Simulation summary

Calculations on Ca₂BiO₆As in Cmc2₁, no. 36 with derived from AMSET without the carriers' screening of phonons (r²SCAN's bands fitted to HSE06's, with spin-orbit coupling), and from the phonons' Boltzmann equation (r²SCAN) yield a peak n-type ZT at 600 K with the lattice thermal conductivity scaled from 300 K of 0.1262. Calculations on Ga₃InTe₄ in P6₃mc, no. 186 with derived from AMSET without the carriers' screening of phonons (r²SCAN's bands fitted to HSE06's, with spin-orbit coupling), and from the phonons' Boltzmann equation (r²SCAN+rVV10) yield a peak n-type ZT at 600 K with the lattice thermal conductivity scaled from 300 K of 0.297. With derived from AMSET without the carriers' screening of phonons (r²SCAN's bands fitted to HSE06's, with spin-orbit coupling), and from the phonons' Boltzmann equation (r²SCAN), we obtain for SrGa2As2 in P2/m a peak n-type ZT at 600 K with the lattice thermal conductivity scaled from 300 K of 0.279. With derived from AMSET without the carriers' screening of phonons (r²SCAN's bands fitted to HSE06's, with spin-orbit coupling), and from the phonons' Boltzmann equation (r²SCAN), we obtain for ZnBa₂As₂ in Ibam, no. 72 a peak n-type ZT at 600 K with the lattice thermal conductivity scaled from 300 K of 0.3581. With derived from AMSET without the carriers' screening of phonons (r²SCAN's bands fitted to HSE06's, with spin-orbit coupling), and from the phonons' Boltzmann equation (r²SCAN+rVV10), we obtain for Cu2GaBS4 in I-4 a peak n-type ZT at 600 K with the lattice thermal conductivity scaled from 300 K of 0.29. With derived from AMSET without the carriers' screening of phonons (r²SCAN's bands fitted to HSE06's, with spin-orbit coupling), and from the phonons' Boltzmann equation (r²SCAN+rVV10), we obtain for ZnCa₂P₂ in Cmc2₁, no. 36 a peak n-type ZT at 600 K with the lattice thermal conductivity scaled from 300 K of 0.216. Calculations on Sn₂BeMgP₄ in I-4, no. 82 with derived from AMSET without the carriers' screening of phonons (r²SCAN's bands fitted to HSE06's, with spin-orbit coupling), and from the phonons' Boltzmann equation (r²SCAN+rVV10) yield a peak n-type ZT at 600 K with the lattice thermal conductivity scaled from 300 K of 0.21. With derived from AMSET without the carriers' screening of phonons (r²SCAN's bands fitted to HSE06's, with spin-orbit coupling), and from the phonons' Boltzmann equation (r²SCAN+rVV10), we obtain for MgHgCd2Se4 in I-42m a peak n-type ZT at 600 K with the lattice thermal conductivity scaled from 300 K of 0.262. Calculations on chalcopyrite zinc silicon diarsenide in I-42d, no. 122 with derived from AMSET without the carriers' screening of phonons (r²SCAN's bands fitted to HSE06's, with spin-orbit coupling), and from the phonons' Boltzmann equation (r²SCAN) yield a peak n-type ZT at 600 K with the lattice thermal conductivity scaled from 300 K of 0.325. Calculations on AlZnAsS in R3m, no. 160 with derived from AMSET without the carriers' screening of phonons (r²SCAN's bands fitted to HSE06's, with spin-orbit coupling), and from the phonons' Boltzmann equation (r²SCAN+rVV10) yield a peak n-type ZT at 600 K with the lattice thermal conductivity scaled from 300 K of 0.041. Calculations on Cd₂SiS₄ in I-4, no. 82 (temperature: 300) with derived from AMSET without the carriers' screening of phonons (r²SCAN's bands fitted to HSE06's, with spin-orbit coupling), and from the phonons' Boltzmann equation (r²SCAN) yield a peak n-type ZT at 600 K with the lattice thermal conductivity scaled from 300 K of 0.076. With derived from AMSET without the carriers' screening of phonons (r²SCAN's bands fitted to HSE06's, with spin-orbit coupling), and from the phonons' Boltzmann equation (r²SCAN), we obtain for chalcopyrite magnesium silicon arsenide a peak n-type ZT at 600 K with the lattice thermal conductivity scaled from 300 K of 0.102. With derived from AMSET without the carriers' screening of phonons (r²SCAN's bands fitted to HSE06's, with spin-orbit coupling), and from the phonons' Boltzmann equation (r²SCAN), we obtain for Ag2GaBS4 in I-4 a peak n-type ZT at 600 K with the lattice thermal conductivity scaled from 300 K of 0.453. With derived from AMSET without the carriers' screening of phonons (r²SCAN's bands fitted to HSE06's, with spin-orbit coupling), and from the phonons' Boltzmann equation (r²SCAN+rVV10), we obtain for sulvanite-type copper vanadium selenide a peak n-type ZT at 600 K with the lattice thermal conductivity scaled from 300 K of 0.299. Calculations on Cd₂Hg₂MgTe₅ in I-4m2, no. 119 with derived from AMSET without the carriers' screening of phonons (r²SCAN's bands fitted to HSE06's, with spin-orbit coupling), and from the phonons' Boltzmann equation (r²SCAN+rVV10) yield a peak n-type ZT at 600 K with the lattice thermal conductivity scaled from 300 K of 0.53. Calculations on Li₂SiSe₃ in Cmc2₁, no. 36 with derived from AMSET without the carriers' screening of phonons (r²SCAN's bands fitted to HSE06's, with spin-orbit coupling), and from the phonons' Boltzmann equation (r²SCAN) yield a peak n-type ZT at 600 K with the lattice thermal conductivity scaled from 300 K of 0.231.